Calculated properties

With PBE, we obtain for the (100) surface plane of AgIn (space group C2/m, monoclinic) (d_slab = 9.6 Å) an E_surf of 0.4 J m⁻².